With r²SCAN on HSE06 geometries, we obtain for the complex formed by interstitial nitrogen and tantalum incorporated on the hafnium sublattice in m-hafnium dioxide (charge -3, spin 1/2, about C1 symmetry, nucleus: Hf with 7 O at 2.04 to 2.24 Å, 3.48 Å from the atom with the most spin) (remark: hardly checked against measurements for such a metal; the isotropic part lacks core polarization) an isotropic hyperfine coupling constant of ¹⁷⁷Hf of 8.72 MHz and an axial part (A∥ − A$_{iso}$)/2 of the ¹⁷⁷Hf hyperfine tensor of -0.29 MHz.